compound  case  theory  remark  C_Q(¹⁷O) [MHz]
amorphous phase of In-Ga-Zn-O with 2:1:3 cation stoichiometry  O atom (bonded to 1 In, 1 Ga and 2 Zn; to 2 In, 1 Ga and 2 Zn without the defect; 2.93 Å from the defect) at an O vacancy (charge 0; the missing O was bonded to 2 In and 1 Zn; nearest metals Zn at 1.3 Å, In at 2.1 Å, In at 2.2 Å, Ga at 2.9 Å and Ga at 3.0 Å)  LAK on r2SCAN geometries  such values missed their lab check; a learned potential made the glass  4.36
amorphous phase of In-Ga-Zn-O with 10:1:1 cation stoichiometry  O atom (bonded to 2 In and 1 Ga; 2.77 Å from the defect) at an O vacancy holding two H (charge +2; as one H on metal and a hydroxyl; the missing O was bonded to 2 In and 1 Ga; nearest metals Ga at 1.8 Å, In at 2.0 Å, In at 2.3 Å, In at 3.2 Å and In at 3.5 Å)  HSE06 on r2SCAN geometries  such values missed their lab check; a learned potential made the glass  5.17
amorphous phase of In-Ga-Zn-O with 2:1:2 cation stoichiometry  O atom (bonded to 2 In, 1 Ga and 1 Zn at 2.02 to 2.16 Å), pristine structure from quench run 6  r2SCAN with semicore states  such values missed their lab check; a learned potential made the glass; the sign means little, as η is near 1  2.18
amorphous InGaZnO4 (a-InGaZnO4)  O atom (bonded to 2 In and 2 Zn; 3.26 Å from the defect) at an O vacancy with one H 3.5 Å away (charge -1; as H on metal; the missing O was bonded to 3 In and 1 Zn; the metals nearest to the vacant site are Zn at 1.5 Å, Zn at 1.7 Å, Zn at 1.8 Å, Zn at 2.4 Å and Zn at 3.2 Å)  HSE06 on r2SCAN geometries  such values missed their lab check; a learned potential made the glass; metals trap two of the electrons, and in HSE06 such forms are almost never as stable as charge +1; includes a lasting rearrangement of the glass  -3.37